{"compound": "Li2SnI6", "space_group": "R-3", "method": "r2SCAN+D3(BJ)", "lowest optical phonon at the zone centre (negative if imaginary) [cm⁻¹]": 50.95}